SnPbGe4Si10 (Amm2) (+0.75% biaxial strain in the (010) plane) was studied in r2SCAN, where its hole effective mass (harmonic mean over directions) equals 0.156 m₀, its E_strain equals 1.363 meV atom⁻¹ and its ⟨σ_∥⟩ (tension positive) equals 1.352 GPa.

Within SevenNet-0 (machine-learned potential), Ag2ZnSiO4 (I-4, No. 82) is found to have a softest optical mode frequency at q = 0 (negative if unstable) of 40.93 1/cm.

BaSi2 (P4332) was studied in r2SCAN, where its calculated density equals 4.205 g/cc, its average nearest-neighbor distance equals 2.765 Å, its cell length a equals 6.736 Å and its ⟨d_NN⟩ (Ba site, 8-fold coordination) equals 3.399 Å. In experiments on BaSi2 (P4332), a = 6.715 Å (SrSi2 type). In experiments on BaSi2 (orthorhombic BaSi2 type, Pnma), the density is 3.68 g/cm³.

Ni3Pd3Ga2 (Pmmm) was studied in PBEsol, where its formation enthalpy equals -0.36 eV per atom.

Within r2SCAN+D3(BJ), C12H16CdN2O8 (C2/m, No. 12) is found to have an electron band mass of 2.25 m₀.

infinite-layer CaFeO2 (P4/mmm, No. 123) (P = 4 GPa) was studied in OFR2 (remark: doubtful), where its mean density of states in a window of roughly ±0.2 eV centred on E_F equals 0.415 states/eV per atom and its average v_F equals 3.746 10⁵ m/s.

Within SevenNet-0 (machine-learned potential), Hf6AlGaN2 (Amm2, No. 38) is found to have a cell volume per atom of 16.7 Å³ per atom.

C4Cl3CoO4Ge (R3, No. 146) (P = 1 GPa) was studied in r2SCAN+D3(BJ), where its cell length a equals 9.576 Å, its lattice constant c equals 8.664 Å, its calculated density equals 2.534 g/cc, its average nearest-neighbor distance equals 1.499 Å, its shortest Cl–neighbor distance in the first coordination shell equals 2.156 Å and its longest center-to-vertex distance in the Cl coordination polyhedron equals 2.156 Å.

Cd2SnGeAs4 (I-42m, No. 121) ([110], [001] shear strain component = +1.5%) was studied in LDA, where its theoretical electronic band gap equals 0.00 eV.

barium chromate(VI) (I41/a, No. 88) was studied in TM, where its theoretical minimum direct energy gap equals 2.630 eV. As measured, BaCrO4 (Pnma) has a band gap of 2.63 eV.

Au2Sn3 (P63/mmc) was studied in WC, where its mean density of states in a window of roughly ±0.2 eV centred on E_F equals 0.441 states/eV per atom.

Within EAM (force field), CoNi3 (P4/nmm, No. 129) is found to have an incompressibility of 180 GPa.

Within PBEsol, Ag2CuIn2 (C2/m, No. 12) (under biaxial strain of +1.5% in the (010) plane) is found to have a cell volume per atom of 18.3 Å³ per atom.

Within BEEF-vdW, BaSrMg2Si2 (P4mm, No. 99) is found to have a cell volume per atom of 27.2 Å³ per atom.

Within AM05, Cd3HgTe4 (Pmm2) is found to have a theoretical electronic band gap of 0.23 eV. When Cd0.75Hg0.25Te (alloy, F-43m) is measured, the optical gap is 1.03 eV (film, electrodeposited, annealed at 300 C, optical absorption).

lanthanum monoantimonide (P63/mmc, No. 194) was studied in PBEsol, where its theoretical electronic band gap equals 0.00 eV. When LaSb (NaCl type, Fm-3m) is measured, the band gap is 0 eV (a metal, no gap).